r²SCAN predicts that S substituting for Si at the coincidence interface of tetragonal MoSi2(110) with Ti(0001) (1 solute per 0.71 nm², 4:9 surface unit cell match, twist angle 0.1°, Ti strain 2.8% and 2.5%) (remark: not checked against measurements; an idealized interface, with no sites tried inside the Ti; a lower structure may exist; a lower, rearranged form isn't counted; the conductor would break within itself first) has an E_FS^seg, bulk MoSi2 substitutional site to MoSi2 fracture surface (negative if bound) of -2.62 eV. r²SCAN gives C substituting for Si at the coincidence interface of tetragonal MoSi2(110) with Si-terminated 3C-SiC(111) (solute coverage 1 atom per 0.71 nm², 4:9 coincidence cell, 0.1° rotation, SiC strained -2% and -2.3%) (remark: not checked against measurements; an idealized interface, with no sites tried inside the SiC; a lower, rearranged form isn't counted; may not be fully relaxed; includes a transfer of charge that parted faces wouldn't have) an impurity segregation energy to the cleaved SiC face from substitutional solution in bulk MoSi2 (negative favours segregation) of -1.73 eV. r²SCAN predicts that Si-for-Mo substitution at the CSL interface of tetragonal MoSi2(110) and WC-type TaN(0001) (N-terminated) (antisite coverage of 1 per 0.71 nm², lattice matching 4:9 (surface cells), θ = 0.1°, ε(TaN) = 2.8%, 2.5%) (remark: not checked against measurements; an idealized interface, with no sites tried inside the TaN; the host has moments that may be an artifact; the fracture surfaces are metastable) has a free-surface segregation energy from a substitutional site in bulk MoSi2 (negative if bound) (antisite atom on the TaN fracture surface) of -7.92 eV. r²SCAN predicts that Cl substituting for Mo at the metastable form of the coincidence interface of tetragonal MoSi2(110) with O-terminated α-quartz SiO2(0001) (solute coverage 1 atom per 1.59 nm², 9:7 coincidence cell, 19° rotation, SiO2 strained 4.4% and 4%) (remark: not checked against measurements; an idealized interface, with no sites tried inside the SiO2; the partner has distorted; the clean interface may be only metastable; a lower, rearranged form isn't counted; the host has moments that may be an artifact; the conductor would break within itself first; the fracture surfaces are metastable; the bare oxygen-rich face may have a lower form) has an E_FS^seg, bulk MoSi2 substitutional site to MoSi2 fracture surface (negative if bound) of -8.33 eV. r2SCAN+rVV10 gives Mo substituting for Si at the coincidence interface of tetragonal MoSi2(110) with two sheets of graphene (0.71 nm² of interface per antisite defect, lattices rotated 13.9° and matched at 4:13 surface cells, imposed graphene strains 2.1% and 1.8%) (remark: not checked against measurements; an idealized interface, with no sites tried inside the graphene; may not be fully relaxed) a free-surface segregation energy from a substitutional site in bulk MoSi2 (negative if bound) (antisite atom on the graphene fracture surface) of 3.70 eV. r²SCAN gives S substituting for Si at the coincidence interface of tetragonal MoSi2(110) with bcc Ta(110) (1 solute per 1.06 nm², 3:7 surface unit cell match, twist angle 24.7°, Ta strain 1.4% and -3.1%) (remark: not checked against measurements; an idealized interface, with no sites tried inside the Ta; the conductor would break within itself first) a free-surface segregation energy from a substitutional site in bulk MoSi2 (negative if bound) (solute on the Ta fracture surface) of -4.38 eV. r²SCAN gives S_Si substitutional defect at the coincidence-site interface of tetragonal-phase MoSi2(110) and Ti-terminated TiN(111) (solute coverage 1 atom per 0.71 nm², 4:9 coincidence cell, 0.1° rotation, TiN strained 0.9% and 0.6%) (remark: not checked against measurements; an idealized interface, with no sites tried inside the TiN; the conductor would break within itself first) an impurity segregation energy to the cleaved TiN face from substitutional solution in bulk MoSi2 (negative favours segregation) of -4.40 eV. r²SCAN predicts that Mo substituting for Si at the coincidence interface of tetragonal MoSi2(110) with Ru(0001) (a single antisite atom per 1.24 nm², 7:19 in-plane cell ratio, misoriented by 4.2°, Ru strained 1.6%/1.3%) (remark: not checked against measurements; an idealized interface, with no sites tried inside the Ru; the conductor would break within itself first) has a free-surface segregation energy of an antisite atom from a substitutional site in bulk MoSi2 to the MoSi2 fracture surface (negative if bound) of -2.98 eV. r²SCAN predicts that S substituting for Mo at the coincidence interface of tetragonal MoSi2(110) with β-Si3N4(0001) (solute coverage 1 atom per 0.53 nm², 3:1 coincidence cell, 29.9° rotation, Si3N4 strained 3.1% and 2.8%) (remark: not checked against measurements; an idealized interface, with no sites tried inside the Si3N4; the fracture surfaces are metastable) has an E_FS^seg, bulk MoSi2 substitutional site to MoSi2 fracture surface (negative if bound) of -6.54 eV.